At the r²SCAN+rVV10 level, In₃TlBr₄ in Cmmm shows a conduction-band effective mass of 0.30 m_e.